Simulation summary

Q: What does r²SCAN+rVV10 give for amorphous Si92Zr8 oxynitride with 40% N (remark: a learned potential made the glass)?
A: The mass density ρm is 2.889 g/cc, the Young's modulus E is 136 GPa, the mean number of nearest neighbours around a cation is 4.11, the bond length (mean) is 1.726 Å and the formation energy per atom is -2.14 eV atom⁻¹.